Q: What does r2SCAN+rVV10 give for a Ti dopant on a Bi site in rhombohedral bismuth selenide?
A: The nearest-neighbor Ti-Se distance (charge state +1) is 2.55 Å and the off-center distance of the Ti dopant, charge state +1 is 0.19 Å.